First-principles data

substitutional hydrogen on an oxygen site, H_O, in amorphous indium hafnium zinc oxide (In:Hf:Zn = 3:1:2) | HSE06 (remark: a learned potential made the glass; not checked against measurements) | standard deviation over sites of the reaction energy per H for filling the vacancy from H$_{2}$ gas, charge state 0 empty and +1 filled, Fermi level at the CBM 0.55 eV | standard deviation over sites of the reaction energy per H for filling the vacancy from H$_{2}$ gas, charge state +2 empty and +1 filled, Fermi level at the CBM 0.36 eV
an O vacancy holding one H in amorphous In-Sn-Zn oxide (In:Sn:Zn = 1:1:1) | HSE06 (remark: a learned potential made the glass; not checked against measurements) | standard deviation over sites of the reaction energy per H for filling the vacancy from H$_{2}$ gas, charge state 0 empty and +1 filled, Fermi level at the CBM 0.39 eV | standard deviation over sites of the reaction energy per H for filling the vacancy from H$_{2}$ gas, charge state +2 empty and +1 filled, Fermi level at the CBM 0.47 eV
O vacancy with one H inside, in amorphous InYO (cation ratio In:Y = 5:1) | HSE06 (remark: a learned potential made the glass; not checked against measurements) | standard deviation over sites of the reaction energy per H for filling the vacancy from H$_{2}$ gas, charge state 0 empty and +1 filled, Fermi level at the CBM 0.39 eV | standard deviation over sites of the reaction energy per H for filling the vacancy from H$_{2}$ gas, charge state +2 empty and +1 filled, Fermi level at the CBM 0.25 eV